According to r2SCAN+rVV10, amorphous Nb11Te89 oxide (remark: a learned potential made the glass) has a dens. of 5.44 g/cm3.